DFT results

We ran PBEsol ΔSCF on r2SCAN+rVV10 geometries on a surface Hf atom (bonded to 6 O; 0.9 Å below the adsorbate-free surface's top heavy atom) beside reacted SiH4 (split into SiH3 (on Hf and O) and H (on Hf)) on bare m-HfO$_2$(001) surface (areal coverage of 0.95 per square nanometer) (remark: its lab check passed, but had no case like this; the surface is metastable, as it has a lower form; its calibration, in a metal, may not carry over; other products may be lower; less sure for a transition metal in a compound) and found that its Hf 4f7/2 core ionization energy (relative to the vacuum level of the surface with no adsorbate, calibrated using one experimental peak) is 21.78 eV.